1. Sc2In3Ga3 (Pmmm): r2SCAN electrons per atom (filled shells, Sc 3d) 2.0, band centre from the Fermi level (filled shells, Sc 3d) -1.97 eV, electrons per atom (filled shells, In 5s) 1.0, band centre from the Fermi level (filled shells, In 5s) -5.93 eV, electrons per atom (filled shells, In 5p) 2.0, band centre from the Fermi level (filled shells, In 5p) -3.83 eV
2. Ti4Pd3Pt (Pmmm): r2SCAN electrons per atom (filled shells, Ti 3d) 2.8, band centre from the Fermi level (filled shells, Ti 3d) -2.13 eV, electrons per atom (filled shells, Pd 4d) 9.2, band centre from the Fermi level (filled shells, Pd 4d) -3.96 eV, electrons per atom (filled shells, Pt 5d) 8.9, band centre from the Fermi level (filled shells, Pt 5d) -4.40 eV